DFT results

M05-2X run on triclinic C13H17Br2N5O2Pt [P-1], in the C13H17Cl2N5O2Pt lattice finished: calculated band gap = 5.82 eV
evGW0@r2SCAN run on tetragonal AgAuCdS4Si [I-4] finished: calculated band gap = 1.68 eV
DD-r2SCANH run on orthorhombic O4Sr3Zn [Amm2] finished: calculated band gap = 4.33 eV
r2SCAN run on PbHgSe2 [I-42d] finished: calculated band gap = 1.14 eV
LDA run on SnS (tin monosulfide), 2D sheet finished: calculated band gap = 1.23 eV
r2SCAN+SOC run on trigonal C2Ge2Ta3Ti [P3m1] finished: calculated band gap = 0.00 eV
HSE06 run on monoclinic CdPbSe3Sn [P2_1/m] finished: calculated band gap = 1.31 eV
HSE06 run on orthorhombic ordered Hf0.5Ti0.5Cr2 [Pmma], -1.5% strain applied along the [100] axis finished: calculated band gap = 0.00 eV